Simulation summary

compound; case; functional; remark; log10 of the reaction rate per free site in s⁻¹ from the gas at 1 Torr and 600 °C; log10 of the reaction rate per free site in s⁻¹ from the gas at 1 Torr and 800 °C; log10 of the reaction rate per free site in s⁻¹ from the gas at 1 Torr and 1000 °C
otherwise H-covered Si(001)-2×1 with rebonded SB steps; reaction H2Se(g) → SeH* + H* (dissociative adsorption) at two neighbouring rebonded atoms at a step's foot (bare Si and bare Si), 4.73 nm² cell; transition-state theory on rev-vdW-DF2//r²SCAN+rVV10; r2SCAN+rVV10 missed its lab check on barriers; 4.5; 4.3; 4.1